Crystal & Symmetry & Method & Remark & net magnetic moment μ [Bohr magnetons per atom] \\
\hline
AsI3 & P-1 & r2SCAN+D4 & - & 0.00 \\
Rb2BaPa2O7 & I4/mmm & r2SCAN meta-GGA & - & 0.00 \\
Na2S4O6·2H2O & C2 & r2SCAN+rVV10 & - & 0.00 \\
Ag3W3F22 & P4/m & r2SCAN+U & the magnetic order is undecided & 0.00 \\
Cs2TlBr3 & C2/m & DFT (PBE) & - & 0.00 \\
Sr3BrClF4 & Cmmm & DFT (PBE) & - & 0.00 \\
Cs2AuO2I & Cmcm & r2SCAN meta-GGA & - & 0.00 \\
K3B6O10Cl & R3m & DFT (PBE) & - & 0.00 \\
RhZr2Se6 & R-3 & r2SCAN meta-GGA & - & 0.00 \\
VPt6Be & Fm-3m & r2SCAN meta-GGA & - & 0.09 \\
LiGa3 & Pm-3m & r2SCAN meta-GGA & - & 0.00 \\
Rb2LiCuCl6 & P-3m1 & r2SCAN+rVV10 & - & 0.00 \\
Sr3BiO3Br3 & Cm & HSEsol & - & 0.00 \\
Ba2CrNbO6 & Fm-3m & DFT (PBE) & - & 0.00 \\
EuOBr & P4/nmm & r2SCAN meta-GGA & the magnetic order is undecided & 2.00 \\
AgMnF6 & P-1 & r2SCAN+rVV10 & the magnetic order is undecided & 0.25 \\